Calculated properties

According to transition-state theory on r2SCAN+rVV10 (no better than guessing on published processes), the initial uptake of bis(acetylacetonato)dicarbonylruthenium with no inhibitor on wurtzite CoO(0001) with 5.7 bridging OH per nm² (a model of cobalt's native oxide) versus amorphous SiO2 with 4.1 OH per nm² (P_prec = 10 Pa) (remark: this method missed its lab check on sticking probabilities; first steps on ideal surfaces, not a film's selectivity; one patch of a glass that a learned potential made; the limits are for a further step that takes 1 s or no time; the slab has a lower form; this approach missed its lab check on selectivity; uptake on SiO2 is rough; uptake on oxidised Co may be too low) has a lower bound on log10 of the oxidized Co:SiO2 uptake-rate ratio at 150 °C of -0.7, a lower bound on log10 of the oxidized Co:SiO2 uptake-rate ratio at 350 °C of 1.6, an upper bound of the log10 uptake-rate ratio of oxidised Co to SiO2 at 150 °C of 4.3 and an upper bound of the log10 uptake-rate ratio of oxidised Co to SiO2 at 350 °C of 3.7.